Calculations on rhombohedral SiC (space group No. 166) (+1.6% [11-20] uniaxial strain, lateral dimensions fixed) with PBE yield a ΔE vs. the undeformed cell of 3.927 meV per atom and a uniaxial stress (tension positive) of 6.980 GPa.

Calculations on orthorhombic In2GaAsSb2 (space group No. 31) (+2.4% [100] uniaxial strain, lateral dimensions fixed) with LDA yield a ΔE vs. the undeformed cell of 4.852 meV per atom and a uniaxial stress (tension positive) of 2.136 GPa.

With r2SCAN, we obtain for tetragonal BaSr2Sn3O9 (space group No. 123) (biaxial ε∥ = +3%, (001) plane) a ΔE vs. the undeformed cell of 23.59 meV per atom and a mean biaxial stress (tension positive) of 9.035 GPa.

With PET-OMAD-S (machine-learned potential), we obtain for anatase TiO2 (biaxial ε∥ = +2.4%, (001) plane) a ΔE vs. the undeformed cell of 11.30 meV per atom and a mean biaxial stress (tension positive) of 6.790 GPa.

Calculations on trigonal ordered In0.5Al0.5N (space group No. 156) (+2% (10-10) biaxial strain, out-of-plane dimension fixed) with LDA yield a ΔE vs. the undeformed cell of 12.09 meV per atom and a mean biaxial stress (tension positive) of 7.281 GPa.

Calculations on trigonal Sr3ZrTi2O9 (space group No. 164) (-3% strain applied along the [0001] axis) with rigid-ion Morse (force field) yield a ΔE vs. the undeformed cell of 9.487 meV per atom and a uniaxial stress (tension positive) of -7.922 GPa.

Calculations on rhombohedral Bi2FeAlO6 (space group No. 146) (+3% (0001) biaxial strain, out-of-plane dimension fixed) with r2SCAN (remark: not the ground state; doubtful: two programs disagree under PBEsol) yield a ΔE vs. the undeformed cell of 22.09 meV per atom.

Calculations on monoclinic CuF2 (-4.5% [001] uniaxial strain, lateral dimensions fixed) with MACE-MPA-0 (machine-learned potential) (remark: not the ground state) yield a ΔE vs. the undeformed cell of 9.891 meV per atom and a uniaxial stress (tension positive) of -5.601 GPa.